Formula, Space group, Theory, Crystal density [g/cm³], Decomposition energy (negative if stable) [meV/atom], Cohesive energy (E_coh) [eV atom⁻¹], DOS at E_F [per eV per atom]
Gd2AuAl6Si4, R-3m, PBE, 5.01, 0, 4.19, 0.33